Calculated properties

rock-salt silver chloride [Fm-3m], substitutional Cd on the Ag site (Cd_Ag), 1-in-16 replacement by DFT (PBEsol) → unit-cell parameter a 5.470 Å, average nearest-neighbor distance at the 6-coordinate dopant site 2.688 Å, lattice volume change on a per-atom basis 1.423 %